pair of bare Pt(111) and, as its reference, amorphous SiO2 with 4.1 OH/nm², initial uptake of tricarbonyl(trimethylenemethane)ruthenium after the inhibitor acetylacetone (enol) (100 Pa; a full layer wherever it stays), precursor supplied at 10 Pa
functional: transition-state theory on optB88-vdW//r²SCAN+rVV10 (no better than guessing on published processes)
remark: r2SCAN+rVV10 missed its lab check on sticking probabilities; first steps on ideal surfaces, not a film's selectivity; one patch of a glass that a learned potential made; the limits are for a further step that takes 1 s or no time; the reference surface relaxed to a lower form; the slab has a lower form; this approach missed its lab check on selectivity; uptake on Pt(111) may be too high
lower limit of log10 of the uptake rate on Pt(111) over that on SiO2 (250 °C): -11.0
lower limit of log10 of the uptake rate on Pt(111) over that on SiO2 (350 °C): -9.3
upper limit of log10 of the uptake rate on Pt(111) over that on SiO2 (250 °C): -8.7
upper limit of log10 of the uptake rate on Pt(111) over that on SiO2 (350 °C): -5.3